Computed values

With DFT (r2SCAN), we obtain for Si: silicon with 1 Na added and 3 Si removed, in charge state −1, structure 7e6770 an E_rel (start = 0) of -2.75 eV.